With PBEsol on r2SCAN geometries, we obtain for interstitial Mo in RhSi (Pnma) (remark: not checked against measurements; it pushes an atom of Rh off its site) a solution energy (against bulk Mo) of 4.28 eV. Calculations on an O atom (neighbours Ga at 1.83 Å (which has 4 O), Zn at 1.93 Å (4 O), Zn at 1.98 Å (5 O); 3.64 Å from the defect) at an O vacancy with one H 4.0 Å away (charge -1; as H on metal; the missing O was bonded to 1 In, 1 Ga and 1 Zn; the metals nearest to the vacant site are Ga at 1.4 Å, In at 1.7 Å, Zn at 2.2 Å, Zn at 3.3 Å and In at 3.5 Å) in a-InGaZnO₄ with HSE06 ΔSCF on r2SCAN geometries (remark: not checked against measurements; a learned potential made the glass; metals trap two of the electrons, and in HSE06 such forms are almost never as stable as charge +1; without the cell's charged background, about 0.2 eV higher per unit of positive charge) yield a core-level O 1s binding-energy shift (relative to its element's mean in the defect-free film) of -0.26 eV.